[transition-state theory on optB88-vdW//r2SCAN+rVV10 (no better than guessing on published processes)] bare W(110) surface versus an amorphous Si3N4 surface with 4.3 NH2 per nm² and 4.3 NH per nm², initial uptake of Mo(CO)6 after the inhibitor acetylacetone (enol) (100 Pa; a full layer wherever it stays), precursor at 10 Pa (remark: r2SCAN+rVV10 missed its lab check on sticking probabilities; first steps on ideal surfaces, not a film's selectivity; one patch of a glass that a learned potential made; the slab has a lower form; this approach missed its lab check on selectivity; uptake on W(110) is rough): log10 of the uptake rate on W(110) over that on Si3N4 (150 °C) = -13.9, log10 of the uptake rate on W(110) over that on Si3N4 (250 °C) = -11.9, log10 of the uptake rate on W(110) over that on Si3N4 (350 °C) = -10.5